formula; space group; case; theory; remark; result
Cd3SSe2; P6_3mc, hexagonal; (10-10) surface plane, slab thickness = 7.3 Å; HSE06 hybrid DFT; -; VBM depth below vacuum 6.3 eV
Cd5SSe3Te; R3m, rhombohedral; -; PBEsol+D3; -; calculated E_gap 0.0 eV
Sc7Si2Te2; Imm2, orthorhombic; In dopant on a Si site (In_{Si}), sublattice concentration 1/6; r²SCAN+D3(BJ)-ATM+SOC; -; electronic density of states near the Fermi level (within about 0.4 eV) 0.904 states/eV per atom
Ba2CrNbO6; Fm-3m; Sc substituting for Cr, 1 in 4; r2SCAN meta-GGA; not the ground state; "total magnetization of the cell 9 Bohr magnetons; largest single-site spin moment (m_max) 2.549 Bohr magnetons"
rock-salt HfN; Fm-3m; Cd substituting for Hf, 3.7% Cd; r2SCAN meta-GGA; -; "lattice parameter along the a axis 4.533 Å; mean dopant-site bond length (CN = 6) 2.337 Å; change in average atomic volume 0.529 %"
MgZn3SeTe3; Cm; (010) surface, 10.7 Å film; HSE06 hybrid DFT; -; calculated minimum direct energy gap 2.721 eV
intermetallic CrRh2; I4_1/amd, tetragonal; (001) surface plane, slab thickness = 16.9 Å; PET-OMat-S (machine-learned potential); -; surface formation energy 2.5 J/m^2
Zr3S2Se4; C2/m, monoclinic; -; rVV10; -; min. optical phonon freq. at Γ (imag. as negative) 54.44 cm^-1
intermetallic FeCo2Ni2; I4mm, tetragonal; (110) surface plane, slab thickness = 3.5 Å; HSE06 hybrid DFT; -; calculated E_gap 0.0 eV
intermetallic Y6GaSn2; P-62m, hexagonal; (10-10) surface plane, slab thickness = 7.1 Å; r2SCAN meta-GGA; -; E_vac − EF 3.1 eV
intermetallic ScHfPd4Ga2; P-6m2, hexagonal; neutral O interstitial (O_{i}), 32-atom cell, chemical potentials of the pure elements; SevenNet-l3i5 (machine-learned potential); -; formation enthalpy -2.0 eV
Sn2Zn2PAs3; P1, triclinic; -; DFT (PBEsol); -; cell volume per atom 24 Å^3/atom
hafnium silicide Hf3Si2; P4/mbm, tetragonal; Y dopant on a Hf site (Y_{Hf}) (6-fold site), sublattice concentration 1/18; PET-MAD-S 1.6 (machine-learned potential); -; ΔE_sub 0.7 eV
iron silicide Fe15Si; Pm-3m, cubic; neutral vacancy on the Fe sublattice (V_{Fe}) (site 4 of 4), 32-atom supercell; r2SCAN meta-GGA; -; "average outward displacement of the defect's nearest neighbors -0.106 Å; displacement d_max of the most displaced host atom 0.141 Å"
cesium potassium indium bromide Cs2KInBr4; P2/m, monoclinic; -; HSE03; -; "calculated maximum bandgap in the neighbourhood of the Fermi energy 3.453 eV; calculated E_gap (HOMO-LUMO) 3.453 eV"
BaNiO3; P63mc; As substituting for Ni, 1 in 6; DFT (PBEsol); -; "lattice parameter along the a axis 5.605 Å; unit-cell parameter c 4.837 Å; mean dopant-site bond length (CN = 6) 1.850 Å; change in average atomic volume 1.575 %"